DFT results

[r²SCAN] CuInY [P-62m, hexagonal], point defect V_In^{0}, indium chemical potential at its upper limit (remark: ends as Cu on In's site beside a vacancy of Cu): ΔE_f = 1.86 eV
[r²SCAN+U] (210) F6TiV surface [Fm-3m, cubic], top layer F (out of TiVF4), then a half layer of F, TiVF3 (out of TiVF4) and 2 F, from the bulk band edges: ionization potential = 5.45 eV
[r²SCAN with HSE06 band edges] Al3GaO6 [R-3, rhombohedral], point defect Co_Ga: emission FWHM at room temperature for electron capture in charge state +1 = 0.66 eV
[r²SCAN+rVV10] (001) GaLaS4Sr surface [P21/m, monoclinic], top layer Sr, then S: Δz of surface Sr (positive away from the slab center) = -0.31 Å
[HSE06] (001) Ca2Fe7O11 surface [C2/m, monoclinic], top layer a half layer of O, then Fe and O, from the bulk band edges: ionization potential = 4.60 eV
[r²SCAN] (10-10) AgGdSi surface [P-62m, hexagonal], top layer a half layer of Ag, then Si: workfunction = 3.98 eV
[r²SCAN with HSE06 band edges] Mg3Nb2O8 [Cmce, orthorhombic], point defect Co_Mg, crystallographic site 8e at (0.25, 0.13, 0.25), synthesis conditions most favoring the defect: defect formation energy at the valence band maximum (q = +2) = -2.62 eV, defect formation energy at the valence band maximum (q = +1) = -1.91 eV, defect formation energy at the valence band maximum (q = 0) = 0.33 eV, defect formation energy at the valence band maximum (q = -1) = 5.05 eV, defect formation energy at the valence band maximum (q = -2) = 10.68 eV, defect formation energy at the valence band maximum (q = -3) = 16.77 eV
[DD-RSH-CAM] h-BN [P63/mmc], Mn on B's site: photoluminescence linewidth at room temperature for recombination of a valence-band hole with the defect in charge state -1 = 0.58 eV
[r²SCAN] CeCo2Ge2 [I4/mmm], (001) surface, ending in Ce over Ge: workfunction = 2.00 eV
[r²SCAN] NdP2Rh2 [P4/nmm, tetragonal], point defect V_Nd^{0}, neodymium chemical potential at its upper limit: formation energy without structural relaxation = 4.91 eV, change in net magnetisation with 4f moments omitted = 0.0 Bohr magnetons
[r²SCAN] Cu2GaAlSe4 [I-42m], (102) surface, ending in Cu2GaAlSe4 over Cu2GaAlSe4: scalar surface stress ½ Tr f (positive if tensile) = 0.6 N/m
[r²SCAN] (001) Ge2Mg6Si surface [Immm, orthorhombic], top layer Mg2Ge, then Mg2Si, from the bulk band edges: electron affinity = 3.59 eV
[DD-RSH-CAM] MoSe4W [Cmm2, orthorhombic], point defect Se_W: acceptor ionization energy (-1/0) = 0.61 eV, (-1/0) thermodynamic transition level below the conduction band edge = 0.88 eV, (-2/-1) thermodynamic transition level above the valence band edge = 1.45 eV, (-2/-1) thermodynamic transition level below the conduction band edge = 0.04 eV
[PBE0] ferroelectric orthorhombic hafnium oxide, (Ta_Hf–Zr_Hf) defect complex (remark: some electrons of Ta_Hf(-3) may be the host's own): complex binding energy (Ta_Hf^{-3} + Zr_Hf^{0} -> (Ta_Hf-Zr_Hf)^{-3}, positive means attraction) = 0.16 eV
[r²SCAN+rVV10 with HSE06 band edges] CdCu2S2SnTe2 [Fmm2, orthorhombic], point defect Sb_Sn: N_unpaired (q = +1) = 0.00, N_unpaired (q = 0) = 1, N_unpaired (q = -1) = 0.00
[r²SCAN] NiAs-type platinum monobismuthide [P63/mmc, hexagonal], Si at infinite dilution (remark: it replaces Bi; with a chemical potential of -0.56 eV for the replaced atom): ΔH_sol (elemental solute reference) = -0.70 eV